Within r2SCAN, a (101)-oriented surface of vanadium trialuminide (VAl3) [I4/mmm, #139] (D022 (TiAl3-type), slab thickness 17.0 Å, relaxation in a 1×1 supercell, split between atomic planes 0.85 Å apart, Al-terminated on each side, taken on one of the two surfaces, Al atom 0.72 Å deep relative to the outermost atom) (remark: r2SCAN probably overstates the clean faces' magnetism) is found to have an outward relaxation relative to the bulk-terminated position of 0.04 Å, an in-plane displacement from the bulk position of 0.05 Å, a net Bader charge of 0.03 e, a d_min(Al-Al) of 2.679 Å and a local magnetic moment of 0.00 Bohr magnetons.
The band of the symmetric Ru-C stretch of CH bonded to two C and Ru (mixed with the skeletal bend at CH bonded to two C and Ru; one mode per cell) at the reacting site before the step C5H5* → C5H4* + H* (earlier: Cp is adsorbed alone) on clean Ru(0001) (simulation cell of 1.0 nm²) was studied in r2SCAN+rVV10 (remark: not checked against measurements), where its absolute IR intensity A per cell (E-field perpendicular to the surface) equals 0.1 km/mol.
Within DD-PBE0 on HSE06 geometries, the scandium-fluorine pair (Sc_Ga–F_i) in wurtzite gallium mononitride (charge 0, spin 1/2, about Cs symmetry, nucleus: F with 1 Sc at 1.94 Å and 1 N at 2.17 Å, part of the defect, 2.17 Å from the atom with the most spin) (remark: this charge is never the stable one) is found to have an isotropic ¹⁹F hyperfine coupling constant of 301 MHz, an anisotropic ¹⁹F hyperfine constant b (A∥ = a + 2b) of 152 MHz and a Voronoi atomic spin population ρ of 0.077 electrons.
the dissociation of CH3F* into CH3* and F* on the Si-terminated HfSi(210) surface (lattice parameters b < c < a) was studied in rev-vdW-DF2 (remark: not checked against measurements), where its ΔEr (each adsorbed species calculated separately) equals -1.78 eV.
Within r2SCAN on r2SCAN+rVV10 geometries, a surface Cu atom (bonded to 9 Cu, and to N of the adsorbate; 0.2 Å above the adsorbate-free surface's top heavy atom) beside the adsorbed product of the step NMe2* → MeN=CH2* + H* (earlier: NMe2 is adsorbed alone) on clean Cu(111) (surface concentration Γ = 1.14 nm⁻²) (remark: the product may have lower forms) is found to have a Q_Bader of Cu (ground state) of 0.18 e and a final-state Bader charge of Cu, including the core-hole charge of 0.67 e.
Within r2SCAN, Sn-substituted cubic BN (F-43m) ([Sn] = 2.7×10²¹ cm⁻³, 3.12% of B sites) (periodic dopants in charge state q = 0, undoped lattice parameters from r2SCAN, w/o SOC) (remark: the same calculation in HSE06 missed its lab check) is found to have a computed ΔEg on doping (host-like band edges) of -0.183 eV.
Within LAK on r2SCAN geometries, an O atom (bonded to 4 In; 3.00 Å from the defect) at interstitial H (charge +1; as a hydroxyl; nearest metals In at 2.4 Å, In at 2.7 Å, In at 2.8 Å, In at 2.9 Å and In at 3.7 Å) in amorphous In2O3 (remark: such values missed their lab check; a learned potential made the glass) is found to have a ¹⁷O quadrupolar coupling constant C_Q of 2.19 MHz.
The oxygen-zirconium pair (ON–ZrAl) in wurtzite aluminium nitride (charge 0, spin 1, about Cs symmetry, nucleus: Al with 3 N at 1.88 to 1.93 Å and 1 O at 1.97 Å, 2.76 Å from the atom with the most spin) was studied in DD-PBE0 on HSE06 geometries (remark: the ground state is unsure), where its e²qQ/h of ²⁷Al equals 12.5 MHz and its Voronoi atomic spin population ρ equals 0.187 electrons.
Si substituting for Ni at the coincidence interface of Si-terminated NiSi2(111) with O-terminated α-quartz SiO2(0001) (substituting for Ni 1.3 Å from the interface plane, one antisite atom per 0.88 nm², matched at 7:4 surface cells, rotated by 19.1°, SiO2 strained by 2.4% and 2.4%) was studied in r2SCAN (remark: not checked against measurements; an idealized interface, with no sites tried inside the SiO2; the partner has distorted), where its solute segregation energy, referenced to a substitutional site in bulk NiSi2 (negative values favour segregation) equals -1.06 eV.
Within RPBE//rev-vdW-DF2, Ni(CH2CHCH2)* dissociation to Ni(CH2CHCH)* and H* on NiSi(010) with mixed Ni/Si termination (indexed with b < a < c) is found to have an energy barrier for the surface reaction from the adsorbed initial state of 0.92 eV.
Within RPBE, Zn at the Σ5 (310)[001] symmetric tilt grain boundary in fcc Rh (1.09 solute atoms per nm²) (remark: the same calculation in r2SCAN missed its lab check) is found to have a ΔE_seg of the lowest-energy segregation site vs. the most stable bulk Rh site (negative = favourable) of -0.14 eV.
Within PBEsol on HSE06 geometries, scandium on the zirconium site (ScZr) in monoclinic zirconium(IV) oxide [P21/c, #14] (charge 0, spin 1/2, about C1 symmetry, nucleus: O with 3 Zr at 2.05 to 2.21 Å, 2.7 Å from the atom with the most spin) (remark: a lower, rearranged state exists) is found to have a ¹⁷O isotropic hyperfine coupling constant of -6.90 MHz, an A_dip(¹⁷O) (A∥ = A_iso + 2A_dip) of -13.0 MHz, a ¹⁷O quadrupole coupling constant of -1.51 MHz and a Voronoi atomic spin population ρ of 0.084 electrons.